Computed values

Q: What does Meep, on r²SCAN with the gap of G0W0@r²SCAN give for triclinic TiTaSbO6 (space group P-1, #2) (gap: G0W0, wavelength: 365, pitch: 164, height: 292)?
A: The efficiency of a flat lens's zone at 365 nm is 84.5 %.

Q: What does Meep, on r²SCAN with the gap of HSE06 give for monoclinic Sc2(TeO3)3 (scandium(III) tellurite) (space group P21/c, #14)?
A: The efficiency of a flat lens's zone at 365 nm is 66.5 %.

Q: What does Meep, on r²SCAN with the gap of HSE06 give for orthorhombic Ba2Sc2O5 (space group Ima2, #46)?
A: The efficiency of a flat lens's zone at 365 nm is 57.9 %.

Q: What does Meep, on r²SCAN+rVV10 with the gap of HSE06 give for monoclinic PbZrO4 (space group P2/c, #13)?
A: The efficiency of a flat lens's zone at 365 nm is 85.6 %.

Task: estimate the Meep, on r²SCAN with the gap of HSE06 result for rhombohedral ZnAlSbTe (space group R3m, #160).
Answer: efficiency of a flat lens's zone at 365 nm 10.9 %

Task: estimate the Meep, on r²SCAN with the gap of G0W0@r²SCAN result for trigonal Ba3Si6O9N4 (space group P3, #143) (gap: G0W0, wavelength: 365, pitch: 164, height: 292).
Answer: efficiency of a flat lens's zone at 365 nm 31 %

Q: What does Meep, on r²SCAN with the gap of HSE06 give for ScInTe3 (space group R3m)?
A: The efficiency of a flat lens's zone at 365 nm is 12.1 %.

Q: What does Meep, on r²SCAN with the gap of HSE06 give for monoclinic Rb2PaF7 (space group C2/c, #15)?
A: The efficiency of a flat lens's zone at 365 nm is 20.4 %.